First-principles data

CrKSe2 (R-3m, No. 166) by r2SCAN+rVV10 fit to orders, Monte Carlo => Curie temperature from exchange parameters fitted to energies of magnetic configurations 110 K
pyrochlore V2Lu2O7 by r2SCAN+U fit to orders, Monte Carlo => Curie temperature from exchange parameters fitted to energies of magnetic configurations 60 K [experiment: Curie temperature = 73 K (pyrochlore)]
CuMnVSe4 (Imma), transition: Curie by r2SCAN+rVV10 fit to orders, Monte Carlo => Curie temperature from exchange parameters fitted to energies of magnetic configurations 548 K
CrV3O8 (P-1) by r2SCAN+U fit to orders, Monte Carlo => Curie temperature from exchange parameters fitted to energies of magnetic configurations 127 K
MnBiO3 (P2_1/c, No. 14) by r2SCAN+U fit to orders, Monte Carlo => Curie temperature from exchange parameters fitted to energies of magnetic configurations 451 K [experiment: MnBiO3 (phase not stated): Curie temperature = 110 K (approximate)]
CrSI (Pmmn) by r2SCAN+rVV10 fit to orders, Monte Carlo => Curie temperature from exchange parameters fitted to energies of magnetic configurations 193 K